| crystal | space group | case | theory | remark | result |
|---|---|---|---|---|---|
| α-quartz-type SiO2(10-10) with a vicinal silanol density of 7.6 per nm² | - | C atom (bonded to 3 H and Al; C-Al 1.96 Å) of intact adsorbed AlMe2Cl, 0.76 nm⁻² coverage | PBEsol ΔSCF on r2SCAN+rVV10 geometries | not checked against measurements | core-level C 1s binding-energy shift (relative to C bonded to 3 H and Al in gaseous AlMe2Cl) -0.99 eV |
| diamond cubic Si | Fd-3m | Se on Si's site next to interstitial Ni, charge +1, spin 1/2, about Cs symmetry, nucleus: Si with 1 Ni at 2.31 Å, 3 Si at 2.34 to 2.36 Å and 1 Se at 2.68 Å, 4.21 Å from the atom with the most spin, mean of 2 alike | r2SCAN on HSE06 geometries | probably depends on the cell's size; the isotropic part lacks core polarization | isotropic ²⁹Si hyperfine coupling a -21.3 MHz; axial ²⁹Si hyperfine coupling b (A∥ = a + 2b) -10.5 MHz |
| hexagonal WC | P-6m2, hexagonal | unsupported 3.03-nm-thick nanosheet with (10-10) faces, made, C-terminated upper face, dissimilar lower face, 24 atomic layers | PBEsol on rescaled r2SCAN geometries | functionals differ widely on its moments | largest atomic magnetic moment 0.00 μB |
| W-doped Cu(111)/bilayer graphene coincidence interface | - | most compressed Cu site, substitutional, solute density 1 per 0.66 nm², matching ratio 12:13 surface cells, θ = 16.1°, graphene strain of -1.5% and -1.5% | r2SCAN+rVV10 | not checked against measurements; an idealized interface, with no sites tried inside the graphene | segregation energy from a substitutional site in bulk Cu (negative if bound) 0.03 eV |
| a free-standing (001) film of 4 cation layers cut from polar orthorhombic (Pca21) HfO2 | - | polar axis c, 1×2 cell, with 1 × (O²⁻ added on the positive face and O²⁻ taken off on the negative face) per 52 Å² cell | r2SCAN on r2SCAN+rVV10 geometries | not checked against measurements; it may have no barrier to the lower form; only metastable | surface energy (mean of both faces) 2.09 J/m²; energy relative to the bulk monoclinic (P21/c) phase 917.2 meV per cation; vacuum level at the polarization's positive face minus that at its negative face -0.89 eV |
| oxidation of the Si-Si bond in the silicon cluster model Si(SiH3)F2-SiH3 by H2O2 in aqueous solution | - | extra explicit H2O: 6, etchant: 1 mol/L, reaction type: multistep oxidation | ωB97M-V/SMD//B3LYP-D4 | this method missed its lab check; the change with temperature is unreliable | Gibbs energy barrier at 80 °C (largest rise from the reactants or any minimum reached first) 75.3 kJ/mol; log10 of the Eyring rate per bond in s⁻¹ (80 °C, 1 mol/L of etchant) 1.7 |
| AlHI2 on Al/Cu-terminated η2-CuAl(001) (axis setting b < c < a) | - | - | rev-vdW-DF2 | - | zero-point energy change on adsorption 0.03 eV; net Bader charge on the adsorbate -0.41 e; work function change on adsorption (one adsorbate per 1.23 nm²) 0.54 eV; highest harmonic wavenumber of the adsorbate 1234 cm-1 |
| gaseous YCl3(py)⁺ | - | doublet, cation of: trichloro(pyridine)yttrium | ωB97X-D3(BJ) | - | highest Hirshfeld spin population on one Cl atom 0.50; Hirshfeld spin population on the pyridine ligand 0.00 |
| reaction Ru(Me-amd)2(CO)2* → Ru(CH3NC(CH3)NCH2)(Me-amd)(CO)2* + H* on Ru(10-15) precovered with 11.8 H per nm² | - | 1.69 nm² cell, Me-amd: N,N'-dimethylacetamidinate | harmonic transition-state theory on optB88-vdW//rev-vdW-DF2 | the same calculation in rev-vdW-DF2 missed its lab check on clean surfaces' barriers; any barrier to entering the layer is left out; may be too fast, as any rise to the separated fragments isn't counted | log10 of the reaction probability per collision from the gas (300 °C, if the layer doesn't block it) 0.0 |
| cubic Zn3MgSe4 | P-43m, cubic | Si dopant on a Mg site, alloy with an ordered atomic arrangement | DFT-r2SCAN | - | unpaired electrons (charge +2) 0.0; unpaired electrons (charge +1) 1; unpaired electrons (charge 0) 0.0 |
| outdiffusion of nitrogen at the Al3Ta(110) surface with Al termination | - | N overlayer of areal density 4.3 nm⁻² (3 atoms per cell), most weakly held atom rising from its optimal site 2.15 to 5 Å beneath the surface to its optimal site no more than 2.15 Å beneath it, remainder left adsorbed | BEEF-vdW on rescaled rev-vdW-DF2 geometries | not checked against measurements | overall barrier (without zero-point energy) 0.61 eV |
| amorphous InZnO_x (In/Zn = 5/1) | - | O atom (bonded to 3 In; 3.21 Å from the defect) at an O vacancy (charge 0; the missing O was bonded to 3 In and 1 Zn; nearest metals In at 2.0 Å, In at 2.2 Å, In at 2.5 Å, Zn at 3.3 Å and In at 3.5 Å) | HSE06 on r2SCAN geometries | such values missed their lab check; a learned potential made the glass; it may ionize in a larger cell | quadrupole coupling C_Q of ¹⁷O 5.67 MHz |
| F-substituted bixbyite In2O3(111) (initially bare, 5.1 O nm⁻² replaced, 2 F for each) | - | removal of one surface atom as InF3(g), surface unit cell of 1.78 nm² | HSE06//r2SCAN+rVV10 | not checked against measurements; a rebuilt layer, which a real surface needn't reach; an upper bound | removal energy (at the easiest site found, with any ligands taken from the surface) 3.84 eV |
| bare Cu(100) | - | surface Cu atom (bonded to 8 Cu, and to C and Mo of the adsorbate; 0.1 Å above the adsorbate-free surface's top heavy atom; one of 4 alike) beside reacted Mo(CO)6 (split into C5MoO5 (on Cu) and CO (on Cu)), coverage 0.99 per nm² | r2SCAN on r2SCAN+rVV10 geometries | other products may be lower | Bader charge of Cu (ground state) 0.04 e; Bader charge of Cu (with the core hole, counting its charge) 0.53 e |
| amorphous Ga-Zn oxide (Ga:Zn = 1:1) | - | Ga atom (bonded to 4 O; 3.87 Å from the defect) at interstitial H (charge -1; as a hydroxyl; nearest metals Zn at 2.4 Å, Zn at 2.5 Å, Ga at 2.6 Å, Ga at 2.7 Å and Zn at 2.7 Å) | LAK on r2SCAN geometries | such values missed their lab check; a learned potential made the glass; metals trap two of the electrons; includes a lasting rearrangement of the glass | quadrupole coupling C_Q of ⁷¹Ga 20.6 MHz |
| GaAs | - | Si–Si defect pair (Si_As–Si_As), lowest-energy configuration for each charge state | DFT-r2SCAN | - | lowest principal value of the elastic dipole (positive if it expands the crystal) (charge -1, Fermi level at the valence band top) -5.2 eV; middle principal value of the elastic dipole (positive if it expands the crystal) (charge -1, Fermi level at the valence band top) 0.7 eV; highest principal value of the elastic dipole (positive if it expands the crystal) (charge -1, Fermi level at the valence band top) 1.6 eV |
| Pca2_1 HfO2 (100) slab in vacuum (6 cation layers) | - | polarization axis c, 1×2 in-plane supercell, no surface passivation, 2 Hf replaced by Al plus 1 O vacancy per 51 Å², substitution in the cation layer nearest the surface | r2SCAN+rVV10 | not checked against measurements; the doped film is only metastable | mean change on doping in the bond vectors of cation layer 1 (counted from the face near the dopants) 0.68 Å; mean change on doping in the bond vectors of cation layer 2 (counted from the face near the dopants) 0.16 Å; mean change on doping in the bond vectors of cation layer 3 (counted from the face near the dopants) 0.05 Å; mean change on doping in the bond vectors of cation layer 4 (counted from the face near the dopants) 0.02 Å; mean change on doping in the bond vectors of cation layer 5 (counted from the face near the dopants) 0.01 Å; mean change on doping in the bond vectors of cation layer 6 (counted from the face near the dopants) 0.01 Å |
| the reaction Co(CH3NC(CH3)NCH2)(Me-amd)* → Co(Me-amd)* + CH3NC(CH3)NCH2* on Co/Si-terminated CoSi2(110) | - | Me-amd: N,N'-dimethylacetamidinate | r2SCAN+rVV10//rev-vdW-DF2 | the same calculation in rev-vdW-DF2 missed its lab check | activation barrier from the adsorbed reactant 0.43 eV |
| corundum (Al2O3) | - | Pt dopant on an Al site, M_tot = 2 μ_B at q = -1, M_tot = 1 μ_B at q = -2 | HISS | one charge is never the lowest (negative U); such values missed their lab check | relaxation energy (charge -1, from the geometry of charge -2) 2.34 eV; Huang Rhys factor (charge -1, from the geometry of charge -2) 96; effective phonon energy (charge -1, along the -1/-2 configuration coordinate) 21 meV; relaxation energy (charge -2, from the geometry of charge -1) 1.84 eV; Huang Rhys factor (charge -2, from the geometry of charge -1) 99; effective phonon energy (charge -2, along the -1/-2 configuration coordinate) 15 meV |
| 4H-SiC | - | pair made of a vanadium dopant on a Si site and a Be dopant on a Si site, 4H polytype, charge -2, spin 1/2, on the hexagonal site of Si and the quasi-cubic site of Si, about Cs symmetry, nucleus: Be with 4 C at 1.88 to 1.96 Å, part of the defect, 2.9 Å from the atom with the most spin | r2SCAN on HSE06 geometries | - | isotropic ⁹Be hyperfine coupling a 0.54 MHz; axial ⁹Be hyperfine coupling b (A∥ = a + 2b) -0.41 MHz; quadrupole coupling eQVzz/h of ⁹Be 0.47 MHz; net spin on the atom (in its Voronoi cell) -0.006 electrons |
| amorphous In-Ga-Zn oxide (In:Ga:Zn = 5:1:6) | - | O atom (bonded to 1 In, 1 Ga and 2 Zn; 1.89 Å from the defect) at an O vacancy (charge 0; the missing O was bonded to 2 In and 2 Zn; nearest metals In at 1.8 Å, In at 1.9 Å, Zn at 2.0 Å, Zn at 2.6 Å and Ga at 3.7 Å) | DFT-r2SCAN | not checked against measurements; a learned potential made the glass; with the core hole its sign may differ | initial-state O 1s binding-energy shift (relative to its element's mean in the defect-free film) 0.75 eV; initial-state O 1s binding-energy shift (relative to the same atom without the defect) 0.56 eV |
| beta-Ga2O3 | C2/m | P on O's site, on the O site with 3 Ga neighbours at a mean 1.87 Å, net spin 1 μB at charge +2 and 0 μB at charge +1, in a metastable form at charge +2 | DD-r2SCAN | one charge is never the lowest (negative U); such values missed their lab check | relaxation energy (charge +2, from the geometry of charge +1) 1.09 eV; Huang Rhys factor (charge +2, from the geometry of charge +1) 28; effective phonon energy (charge +2, along the +2/+1 configuration coordinate) 32 meV; relaxation energy (charge +1, from the geometry of charge +2) 1.29 eV; Huang Rhys factor (charge +1, from the geometry of charge +2) 31; effective phonon energy (charge +1, along the +2/+1 configuration coordinate) 36 meV |
| fivefold site of ScF3(100) | - | reaction Sc* + N2H4(g) → Sc(N2H4)* at a top Sc atom (originally bonded to 5 F), surface unit cell of 1.62 nm² | HSE06-D3(BJ)//r2SCAN+rVV10 | not checked against measurements; includes a rearrangement of the surface | reaction energy of the ligand's uptake -1.94 eV |
| a-WO3 | - | reaction W-O + H2S → W-SH + H-O of one molecule with one W-O bond, minimum over the sampled bonds of this type | PBE0-D3(BJ) on r2SCAN+rVV10 geometries | the same calculation in r2SCAN+rVV10 missed its lab check on reaction energies; a learned potential made the glass; its cells are open ones, with large voids; the search is unsure in glasses with a metal; the attacked bond doesn't fully break | reaction energy (from the free gas and the empty glass, negative if favourable) -1.14 eV |
| IrH(CO)4 adsorbed on Ir(111) precovered with 7.4 O per nm² | - | 1.61 nm² cell | rev-vdW-DF2 | an adsorbed state may be short-lived | shortest bond from adsorbate Ir to surface Ir 2.79 Å; shortest bond from adsorbate C to surface Ir 1.96 Å; shortest bond from adsorbate H to surface Ir 1.72 Å; longest Ir-C bond length within the adsorbate 2.20 Å; longest C-O bond length within the adsorbate 1.17 Å; Ir-H bond length within the adsorbate 1.84 Å |
| one fluorine atom introduced into the amorphous W2C structure | - | ZPE-uncorrected, 1.98, 2.07 and 2.11 Å from nearby tungsten atoms, at the highest TS of one cell's lowest-barrier percolating path | DFT-r2SCAN | not checked against measurements; the search's rougher settings may have chosen the wrong site or path; the chain of hops may not join up in DFT; for H in metallic glasses such barriers are mostly above the measured ones; a learned potential made the glass | activation energy of permeation (per atom, from F2 gas) 0.84 eV |
| clean (100) surface of MgO | - | C atom (in C5HF6O2; bonded to 3 F and C; one of 2 alike) of reacted hexafluoroacetylacetone (enol) (split into C5HF6O2 (on Mg) and H (on O)), 0.71 nm⁻² coverage | r2SCAN ΔSCF on r2SCAN+rVV10 geometries | its lab check passed, but had no case like this; other products may be lower; less sure, as electrons probably drifted into a level that the hole pulls down | core-level C 1s binding energy (from the vacuum level of the adsorbate-free surface, calibrated to one measured line) 297.18 eV |
| amorphous InZnO_x (In/Zn = 1/3) | - | O atom (of a hydroxyl; neighbours In at 2.10 Å (which has 6 O), In at 2.20 Å (5 O), In at 2.32 Å (6 O); H at 0.973 Å; 0.97 Å from the defect) at interstitial H (charge +1; as a hydroxyl; nearest metals Zn at 2.3 Å, In at 2.5 Å, In at 2.5 Å, In at 2.7 Å and In at 2.8 Å), broadened by 1 eV, energy scale aligned to the experimental peak of ZnO | r2SCAN with half a core hole | not checked against measurements; a learned potential made the glass | peak cross-section of the O K-edge absorption (1st of 2 peaks) 1.02 Mb; peak cross-section of the O K-edge absorption (2nd of 2 peaks) 1.37 Mb |
| β-Si3N4 | - | vanadium dopant on a Si site, charge 0, spin 1/2, about Cs symmetry, nucleus: Si with 4 N at 1.72 to 1.73 Å, 3.08 Å from the atom with the most spin | r2SCAN on HSE06 geometries | the isotropic part lacks core polarization | isotropic ²⁹Si hyperfine coupling a -17.6 MHz; axial ²⁹Si hyperfine coupling b (A∥ = a + 2b) -1.40 MHz |
| a-MgSiO3 | - | reaction Mg-O + H2 → Mg-H + H-O of one molecule with one Mg-O bond, one representative scissile bond (2.03 Å), attacked Mg centre bound to 5 O, leaving-group O bound to 1 Si and 2 Mg at 121° and 124° to the scissile bond | PBE0-D3(BJ) on r2SCAN+rVV10 geometries | not checked against measurements; a learned potential made the glass; the search is unsure in glasses with a metal | energy of the molecule beside the bond before it reacts (relative to the free gas and the empty glass) 0.28 eV |
| the reaction MoCl5* → MoCl4* + Cl* on Mo(321) precovered with 10.8 H per nm² | - | 1.11 nm² cell | r2SCAN+rVV10//rev-vdW-DF2 | the same calculation in rev-vdW-DF2 missed its lab check on clean surfaces' barriers; the saddle has no imaginary mode on a rigid slab; the layer rearranges into a higher form than its reference, and a lower one may exist; any barrier to entering the layer is left out; further bonds break past the saddle | energy of the transition state relative to the gas-phase reactant -5.60 eV |
| gaseous FeOCl2 | - | name: dichlorooxoiron | binary-encounter-Bethe (BEB) theory on G0W0 levels//ωB97X-D3(BJ) | not checked against measurements | electron-impact ionization rate coefficient (Maxwellian electrons, kT = 2 eV) 1.5e-16 m³/s; electron-impact ionization rate coefficient (Maxwellian electrons, kT = 3 eV) 1.6e-15 m³/s; electron-impact ionization rate coefficient (Maxwellian electrons, kT = 5 eV) 1.2e-14 m³/s; electron-impact ionization rate coefficient (Maxwellian electrons, kT = 10 eV) 7e-14 m³/s |